Calculated properties

transition-state theory on ωB97M-V//r2SCAN+rVV10 run on amorphous SiO2 (4.1 OH per nm²) with Ru(tmm)(CO)3 chemisorbed as O-Ru(CO)3(tmm·H)* via H transfer from O-H* to the tmm ligand, reaction Ru(CO)3(tmm·H)* + H2 → RuH(CO)3(tmm·H)* + H* (with that H on an atom that held the fragment), 1.45 nm² surface unit cell, gas-phase pressure of 10 Pa (remark: not checked against measurements; one patch of a glass that a learned potential made; the slab has a lower form; with estimated vibrations) finished: log10 of the rate constant of the reaction from the adsorbed state in s⁻¹ (250 °C) = -1.6
transition-state theory on optB88-vdW//r2SCAN+rVV10 run on non-crystalline HfO2 with 6.7 surface OH groups per square nanometer, reaction O-H* + HfCp(NMe2)3 → O-Hf(C5H5)(NMe2)2* + HNMe2 (HfCp(NMe2)3 = (cyclopentadienyl)tris(dimethylamido)hafnium) at a full inhibitor layer of butyltrihydroxysilane (bound by Si(nBu)(OH)3 + OH* → SiC4H11O3* + H2O; 4.2 per nm²), 1.19 nm² surface unit cell, gas-phase pressure of 10 Pa (remark: not checked against measurements; from a constrained structure, not a true saddle; one patch of a glass that a learned potential made; the reference layer relaxed to a lower form; with estimated vibrations) finished: log10 of the rate constant of the reaction from the adsorbed state in s⁻¹ (250 °C) = -61.9
transition-state theory on rev-vdW-DF2//r2SCAN+rVV10 run on non-crystalline Al2O3 with 7.2 surface OH groups per square nanometer, reaction O-H* + MoCp2H2 → O-MoH2(C5H5)* + CpH (MoCp2H2 = bis(cyclopentadienyl)dihydridomolybdenum) at a full inhibitor layer of acetic acid (bound by AcOH + OH* → C2H3O2* + H2O; 5.4 per nm²), less one molecule per cell,, 1.11 nm² surface unit cell, gas-phase pressure of 10 Pa (remark: not checked against measurements; a higher saddle may lie on the way; an unconfirmed saddle; one patch of a glass that a learned potential made; the reference layer relaxed to a lower form; the slab has a lower form; with estimated vibrations) finished: log10 of the rate constant of the reaction from the adsorbed state in s⁻¹ (250 °C) = -24.8
transition-state theory on ωB97M-V//r2SCAN+rVV10 run on a-Si3N4 surface bearing 4.3 NH2 groups and 4.3 NH groups per nm², reaction Mo(CO)6 → MoC6O6(NH2)* (in which the surface's Si-N bond parts, with what it took from the surface in brackets) at a full inhibitor layer of CF3COOH (bound by CF3COOH + NH2* → C2O2F3* + NH3; 3.4 per nm²), 1.16 nm² surface unit cell, gas-phase pressure of 10 Pa (remark: not checked against measurements; its edge-sharing tetrahedra may be unusually reactive; one patch of a glass that a learned potential made; the slab has a lower form; with estimated vibrations) finished: log10 of the rate constant of the reaction from the adsorbed state in s⁻¹ (250 °C) = -11.3